Calculated properties

We ran GGA-PBE on Rh on Rh(100), at 600 K and 0.5 ML/s and found that its terrace barrier is 0.912 eV and its descent barrier is 1.21 eV. We ran GGA-PBE on Pd/Rh(100) (T = 340 K, F = 0.001 ML/s) and found that its terrace barrier is 0.725 eV. We ran VASP (PBE) on Au/Pd(100) (T = 300 K, F = 0.02 ML/s) and found that its terrace barrier is 0.601 eV, its descent barrier is 0.497 eV, its log10 of the islands per cm² is 12.80, its seed left bare at 1 ML is 3.91 % and its atoms swapped into the seed is 0.0 %. We ran GGA-PBE on Pd grown at 0.001 ML/s on Pd(100) held at 345 K and found that its terrace barrier is 0.730 eV.